crystal	symmetry	functional	result
Li4AsF	Cmc2_1	r2SCAN	average volume of lithium atoms by Bader partitioning 3.5 Å³; average volume of arsenic atoms by Bader partitioning 48.9 Å³; average volume of fluorine atoms by Bader partitioning 15.6 Å³
Zn3P2	Ia-3	r2SCAN	average volume of zinc atoms by Bader partitioning 14.2 Å³; average volume of phosphorus atoms by Bader partitioning 24.3 Å³
Fe5B2As	I4/mcm	r2SCAN	average volume of iron atoms by Bader partitioning 10.1 Å³; average volume of boron atoms by Bader partitioning 8.1 Å³; average volume of arsenic atoms by Bader partitioning 16.1 Å³
RbPbGaF6	P312	r2SCAN	average volume of rubidium atoms by Bader partitioning 28.1 Å³; average volume of lead atoms by Bader partitioning 23.6 Å³; average volume of gallium atoms by Bader partitioning 6.5 Å³; average volume of fluorine atoms by Bader partitioning 17.1 Å³
C16H18N4O2	P-1	r2SCAN+rVV10	average volume of carbon atoms by Bader partitioning 8.7 Å³; average volume of hydrogen atoms by Bader partitioning 5.8 Å³; average volume of oxygen atoms by Bader partitioning 18.6 Å³; average volume of nitrogen atoms by Bader partitioning 13.8 Å³
LaCr4C4	I4/m	r2SCAN	average volume of lanthanum atoms by Bader partitioning 17.6 Å³; average volume of chromium atoms by Bader partitioning 9.5 Å³; average volume of carbon atoms by Bader partitioning 12.1 Å³
Na2BaVSe4	I-42m	r2SCAN+rVV10	average volume of sodium atoms by Bader partitioning 10.4 Å³; average volume of barium atoms by Bader partitioning 28.9 Å³; average volume of vanadium atoms by Bader partitioning 11.4 Å³; average volume of selenium atoms by Bader partitioning 40.6 Å³
GaNb4Se4S4	F-43m	r2SCAN	average volume of gallium atoms by Bader partitioning 14.6 Å³; average volume of niobium atoms by Bader partitioning 13.5 Å³; average volume of selenium atoms by Bader partitioning 27.2 Å³; average volume of sulfur atoms by Bader partitioning 25.3 Å³
Nb4CAs2	Pbam	r2SCAN	average volume of niobium atoms by Bader partitioning 14.6 Å³; average volume of carbon atoms by Bader partitioning 11.7 Å³; average volume of arsenic atoms by Bader partitioning 21.0 Å³
Sr2PtGe3	Fmmm	r2SCAN	average volume of strontium atoms by Bader partitioning 19.5 Å³; average volume of platinum atoms by Bader partitioning 30.4 Å³; average volume of germanium atoms by Bader partitioning 25.9 Å³
Ag3P11	Cm	r2SCAN	average volume of silver atoms by Bader partitioning 21.9 Å³; average volume of phosphorus atoms by Bader partitioning 20.1 Å³
CaPt6Al12	R-3m	r2SCAN	average volume of calcium atoms by Bader partitioning 15.8 Å³; average volume of platinum atoms by Bader partitioning 34.3 Å³; average volume of aluminum atoms by Bader partitioning 8.4 Å³
Au2GeBi2	P-1	r2SCAN	average volume of gold atoms by Bader partitioning 24.6 Å³; average volume of germanium atoms by Bader partitioning 18.1 Å³; average volume of bismuth atoms by Bader partitioning 27.6 Å³
LiTl3Te2Se6	C2/m	r2SCAN+rVV10	average volume of lithium atoms by Bader partitioning 4.0 Å³; average volume of thallium atoms by Bader partitioning 28.9 Å³; average volume of tellurium atoms by Bader partitioning 22.9 Å³; average volume of selenium atoms by Bader partitioning 30.8 Å³
Al3C	R-3m	r2SCAN	average volume of aluminum atoms by Bader partitioning 11.8 Å³; average volume of carbon atoms by Bader partitioning 17.8 Å³
Li2WO4	R-3	r2SCAN	average volume of lithium atoms by Bader partitioning 3.1 Å³; average volume of tungsten atoms by Bader partitioning 11.5 Å³; average volume of oxygen atoms by Bader partitioning 18.3 Å³